Calculated properties

r²SCAN predicts that TiAg3 intermetallic (No. 129) has an interband part of Im ε(ω) at a photon energy of 3 eV of 4.1 and an interband part of Im ε(ω) at a photon energy of 5 eV of 5.0.
r²SCAN gives SrLaRh2O6 (Imm2) a ρλ product along the least favorable axis of 45.5 ×10⁻¹⁶ Ω m² and a spin polarisation of the current of -100 %.
r2SCAN shifted to the HSE06 gap predicts that the copper aluminum chromium sulfide CuAl2Cr3S8 (No. 160) has a static refractive index n(0) of 2.77, a high-frequency dielectric constant ε∞ of 7.70, a 589 nm refractive index of 3.13, an optical birefringence (λ → ∞) of 0.019, an optical anisotropy Δn (589 nm) of 0.077 and a direct absorption onset at α = 1 μm⁻¹ of 2.39 eV.
r2SCAN+rVV10 predicts that BaAuF (Cmcm) has a real relative permittivity (n² − k²) at 633 nm of 13 and an imaginary relative permittivity (2nk) at 633 nm of 3.4.